Simulation summary

LiAl2RuO6 (lithium aluminum ruthenium oxide) (R3, no. 146) by DFT (r2SCAN) → atomic volume 9.2 Å³ per atom
InTaS2 (indium tantalum sulfide) (P-6m2, no. 187) by r²SCAN+rVV10 → atomic volume 20.0 Å³ per atom
Sc2CI2 (Ibam, no. 72) by r²SCAN+rVV10 → atomic volume 28.1 Å³ per atom
RbAuC2 (rubidium gold carbide) (P4/mmm, no. 123) by DFT (r2SCAN) → atomic volume 26.2 Å³ per atom
MnOF (Pnma, no. 62) by DFT (PBE) → atomic volume 13.5 Å³ per atom
KNiTe3 (potassium nickel telluride) (P63/mmc, no. 194) by r²SCAN+rVV10 → atomic volume 30.2 Å³ per atom
RbKMn2As2 (P4mm) by DFT (r2SCAN) → atomic volume 25.9 Å³ per atom
CsCoCrSe2 (cesium cobalt chromium selenide) (I-4m2, no. 119) by DFT (r2SCAN) → atomic volume 24.9 Å³ per atom
MgNi2H3 (I4/mmm) by DFT (r2SCAN) → atomic volume 7.7 Å³ per atom
Ag2TiBr6 (silver titanium bromide) (C2, no. 5) by r²SCAN+rVV10 → atomic volume 28.2 Å³ per atom
RbMn4AsS3 (Amm2) by r²SCAN+rVV10 → atomic volume 25.4 Å³ per atom
SrMgSiO4 (P212121, no. 19) by DFT (r2SCAN) → atomic volume 12.3 Å³ per atom
RbCeCu2F8 (rubidium cerium copper fluoride) (I422, no. 97) by r²SCAN+U → atomic volume 15.2 Å³ per atom
Ca2NiO2(AsO4) (Cmc21) by r²SCAN+U → atomic volume 12.6 Å³ per atom
Cs2TlCoF6 (cesium thallium cobalt fluoride) (Fm-3m, no. 225) by r²SCAN+U → atomic volume 19.2 Å³ per atom
VReBr6 (vanadium rhenium bromide) (Pnnm, no. 58) by r²SCAN+U+rVV10 → atomic volume 28.1 Å³ per atom
Fe2OCl2 (Fddd, no. 70) by PBE+U → atomic volume 17.8 Å³ per atom
BiSc(BO3)2 (R32, no. 155) by hybrid DFT (HSE06) → atomic volume 11.5 Å³ per atom
Rb2FeO4 (Pnma) by DFT (r2SCAN) → atomic volume 18.2 Å³ per atom
Ca2RuRhIn2 intermetallic (P21/m, no. 11), without spin polarization by DFT (r2SCAN) → atomic volume 21.9 Å³ per atom
HfNF (P4/nmm, no. 129) by vdW-DF-cx → atomic volume 13.1 Å³ per atom
Mg2NI (I-42d) by DFT (r2SCAN) → atomic volume 21.5 Å³ per atom
HfN2 (hafnium nitride) (P63/mmc, no. 194) by r²SCAN+D4 → atomic volume 13.4 Å³ per atom
TlSO3F (P-1, no. 2) by rev-vdW-DF2 → atomic volume 16.4 Å³ per atom